DFT results

trigonal ordered SnTiS1.5Te2.5 in P3m1 | r2SCAN+rVV10 | formation energy: -0.48 eV per atom
tetragonal ordered ZrCuGe0.5Si0.5Sb in P-4m2 | DFT-PBEsol | formation energy: -0.47 eV per atom
rhombohedral As4S3 in R-3m | r2SCAN+D3(BJ) | formation energy: -0.09 eV per atom
CsMg2Pb2As3 in Pmmm | DFT (LDA) (remark: doubtful: it includes the strain energy of another functional's geometry) | formation energy: -0.31 eV per atom
orthorhombic Ti2ZrPd4Ge2Si2 in Immm | DFT (r2SCAN) | formation energy: -0.78 eV per atom
hexagonal TiTe2 in P6_3/mmc | PET-OMat-S (machine-learned potential) (remark: doubtful: it includes the strain energy of another functional's geometry) | formation energy: -0.59 eV per atom; vs expt.: TiTe2 (P-3m1): formation enthalpy -50.9 kcal/mol, or -0.736 eV/atom
tetragonal AgAlTiTe4 in I-4 | DFT (r2SCAN) | formation energy: -0.48 eV per atom
GaBiS in C2/m | MS1 (remark: doubtful: it includes the strain energy of another functional's geometry) | formation energy: -0.31 eV per atom
monoclinic InAl4BN6 in Cm | PET-MAD-S 1.6 (machine-learned potential) | formation energy: -1.05 eV per atom
FeSn2 in Fddd | SCAN+rVV10 (remark: doubtful: it includes the strain energy of another functional's geometry) | formation energy: 0.08 eV per atom
tetragonal MgGeS2 in P4/mmm | vdW-DF-cx | formation energy: -1.05 eV per atom
monoclinic InSeBr in P2_1/m | SCAN (remark: doubtful: it includes the strain energy of another functional's geometry) | formation energy: -0.83 eV per atom
KRuO3 in P21/c | DFT (r2SCAN) | formation energy: -1.35 eV per atom
orthorhombic Ag2GeSSe2 in Cmc2_1 | rVV10 (remark: doubtful: it includes the strain energy of another functional's geometry) | formation energy: -0.17 eV per atom
rhombohedral V3Si2C2N3 in R3m | DFT (r2SCAN) (remark: doubtful) | formation energy: -0.60 eV per atom
tetragonal CaCoNiGe2 in I-4m2 | DFT-PBEsol | formation energy: -0.54 eV per atom
monoclinic Rh6PtCu in C2/m | r2SCAN+rVV10 (remark: doubtful: it includes the strain energy of another functional's geometry) | formation energy: 0.01 eV per atom
tetragonal MgAt2 in I-42d | r2SCAN+rVV10 (remark: doubtful: it includes the strain energy of another functional's geometry) | formation energy: -1.14 eV per atom
tetragonal K2GeCl6 in I4/m | DFT-PBEsol | formation energy: -1.45 eV per atom
tetragonal Ti2IrPtNi2Ga2 in P-4m2 | DFT (r2SCAN) | formation energy: -0.69 eV per atom
trigonal SrZrTeO6 in P312 | MACE-MPA-0 (machine-learned potential) | formation energy: -2.50 eV per atom
cubic LiIn7 in Fm-3m | SevenNet-l3i5 (machine-learned potential) | formation energy: -0.07 eV per atom
trigonal Fe3Co4Ga2 in P-3m1 | DFT (LDA) (remark: doubtful: it includes the strain energy of another functional's geometry) | formation energy: -0.18 eV per atom
rhombohedral Sr2PtGe in R3m | MACE-MPA-0 (machine-learned potential) | formation energy: -0.71 eV per atom
trigonal Be3Zn3Se5Te in P3m1 | hybrid DFT (HSE06) | formation energy: -0.77 eV per atom
orthorhombic ZnAl2O4 in Cmcm | DFT (r2SCAN) | formation energy: -2.78 eV per atom; vs expt.: ZnAl2O4 (cubic, Fd-3m): formation enthalpy -2071.1 kJ/mol, or -3.0665 eV/atom (298 K)
hexagonal Fe4ZnGaN2 in P-6m2 | r2SCAN+rVV10 | formation energy: 0.03 eV per atom
tetragonal Sc5HfAg4 in P4/mmm | DFT-PBEsol | formation energy: -0.23 eV per atom
orthorhombic CoNi3Cu4 in Cmm2 | DFT-PBEsol | formation energy: 0.07 eV per atom
tetragonal ordered Sn0.625Ge0.375O in P4mm, P4mm order with 17% unlike pairs | rev-vdW-DF2 | formation energy: -1.35 eV per atom
Cs2RbRhO6 in Fm-3m | DFT (r2SCAN) | formation energy: -0.82 eV per atom
orthorhombic Pt5NiGe3 in Amm2 | SevenNet-l3i5 (machine-learned potential) | formation energy: -0.39 eV per atom